Crystal, Symmetry, Functional, Shear elastic modulus [GPa], Young's modulus E [GPa]
Ta3S2, Aem2, r2SCAN, 76, 191
Ni₂GaSi₃, Pn3̄m, r2SCAN, 73, 191
FeCrWO₆, P4₂nm, r2SCAN+U, 107, 277
Dy₂Ru₂GaSi₃, P2₁/m, r2SCAN, 79, 196
PdPtIn2, P4/mmm, r2SCAN, 28, 80
Mg₂CdBe₂Te₅, C2, r2SCAN+rVV10, 21, 54
BaCu₉Al₄, R3̄m, r2SCAN, 30, 80
CrTi₂O₅, P1̄, r2SCAN+U, 93, 242
CsCo₄Ge₃, P4/mmm, r2SCAN+rVV10, 27, 70
TaPt₃, Pm3̄m, r2SCAN, 67, 187
NiAl₅O₉, Cc, r2SCAN+U, 144, 361
ScIn₃O₆, Ia3̄, r2SCAN, 67, 178